DFT results

gaseous MoCl4I, name: tetrachloroiodomolybdenum by CCSD(T)//ωB97X-D3(BJ) (remark: not checked against measurements; a ground state's spin is unsure) => adiabatic ionization potential 8.85 eV
gaseous Co(NMe2), name: (dimethylamido)cobalt by PBE0-D3(BJ)//ωB97X-D3(BJ) (remark: not checked against measurements; a ground state's spin is unsure; an electronic state is unsure) => adiabatic ionization potential 6.60 eV, VEA 0.80 eV, electron affinity (adiabatic) 0.94 eV